Calculated properties

1. Cu in Fm-3m, P_Cu–P_Cu defect pair, 3.71 Å pair in a 108-site cell, parent sites 3.57 Å apart, 4 host atoms common to both first shells: RPBE on rescaled r2SCAN geometries (remark: the same calculation in r2SCAN missed its lab check on indium's pairs in Cu and Ag) pair binding energy (positive when binding is favorable) 0.040 eV